DFT results

HSE06 hybrid DFT run on tetragonal Mo5Ta4 [I4/mmm], Hf substituting for Ta (HfTa), 1-in-12 replacement finished: density of states within about 0.4 eV of the Fermi level = 0.574 states/eV per atom
EV93 run on Sr2Zn4In3Ge [C222], Tl substituting for In (4-fold site), 1 in 9 finished: density of states within about 0.4 eV of the Fermi level = 0.381 states/eV per atom
HSE06 hybrid DFT run on orthorhombic Al2Mo [Cmcm], neutral Al-on-Mo antisite defect (AlMo), 36 atoms per supercell finished: density of states within about 0.4 eV of the Fermi level = 0.121 states/eV per atom
HSE06 hybrid DFT run on tetragonal AgCu2S4Ti [I-42m] finished: density of states within about 0.4 eV of the Fermi level = 0.556 states/eV per atom